First-principles data

Task: estimate the r2SCAN+rVV10 result for KNaO [P4/nmm].
Answer: magnetic moment 0.0 μB/atom

Task: estimate the r2SCAN result for orthorhombic CaPdZn [No. 62].
Answer: magnetic moment 0.0 μB/atom

Task: estimate the r2SCAN result for RhBe16Sn7Ge8As32 [P-4] (remark: the magnetic order is undecided).
Answer: magnetic moment 0.0 μB/atom

Task: estimate the r2SCAN result for monoclinic CaMg3Si4O12 [No. 5].
Answer: magnetic moment 0.0 μB/atom

Q: What does r2SCAN give for monoclinic Y8Sc23RuO48 [No. 3] (remark: the magnetic order is undecided)?
A: The magnetic moment is 0.0 μB/atom.

Task: estimate the r2SCAN+rVV10 result for monoclinic K16Si8TeSe7S16 [No. 8].
Answer: magnetic moment 0.0 μB/atom

Q: What does r2SCAN give for Gd2BeSi3 [Fmmm]?
A: The magnetic moment is 0.0 μB/atom.

Task: estimate the r2SCAN result for LiDyO2 [P21/c] (remark: 4f moments left out).
Answer: magnetic moment 0.0 μB/atom